DFT results

Be2SeS in P-4m2 | r²SCAN | volumetric mass density: 3.40 g cm⁻³ | ΔE vs. competing phases: 16 meV/atom | E_coh per atom: 4.33 eV per atom
Ca2PN3 in No. 64 | r²SCAN | volumetric mass density: 3.38 g cm⁻³ | ΔE vs. competing phases: -228 meV/atom | E_coh per atom: 4.98 eV per atom
USnTe4 in P2/m | r2SCAN+rVV10 | volumetric mass density: 6.86 g cm⁻³ | ΔE vs. competing phases: 151 meV/atom | E_coh per atom: 3.73 eV per atom | DOS at EF: 0.40 per eV per atom
Zr2PbC in No. 194 | r2SCAN+rVV10 | volumetric mass density: 9.02 g cm⁻³ | E_coh per atom: 6.51 eV per atom | DOS at EF: 0.407 per eV per atom; vs experiment: density 9.2 g/cm³ (M2AX (211 MAX phase), theoretical density from lattice parameters)